| formula | space group | system | expt. | functional | remark | magnetic moment [μB/atom] |
|---|---|---|---|---|---|---|
| monoclinic FePS3 | C2/m, no. 12 | -2.4% (001) biaxial strain | - | optB88-vdW | not the ground state | 0.00 |
| CoRhPdSn | F-43m | at 15 GPa | - | GGA-PBEsol | - | 0.44 |
| bcc Fe | Im-3m, no. 229 | - | saturation moment per atom 2.216 μB (α, bcc) | GGA-PBE | - | 2.09 |
| orthorhombic La2Co3 | Cmce, no. 64 | +3% strain along [100], no Poisson relaxation | - | GGA-PBE | - | 0.40 |
| CsCl-type FeCo | - | - | saturation moment per atom 2.5 μB (0 K) | GGA-PBE | - | 2.26 |
| Hf2VS6 | - | 2D sheet | - | rev-vdW-DF2 | - | 0.11 |
| tetragonal FeNi2Ge | P4/mmm, no. 123 | +2% (001) biaxial strain | - | LDA (VWN) | not the ground state | 0.58 |
| tetragonal La2CoAlO6 | P4/mmm, no. 123 | - | - | DFT-LDA | - | 0.00 |
| hexagonal Cu2MnAlO5 | P6_3/mmc, no. 194 | - | - | r²SCAN | - | 0.59 |
| MnTe | Fm-3m | - | - | GGA-PBE | not the ground state | 2.22 |
| Sr2Ca2Fe9O17 | C2 | - | - | r²SCAN | - | 0.47 |
| NiPd5Br2 | - | 2D sheet | - | GGA-PBEsol | - | 0.33 |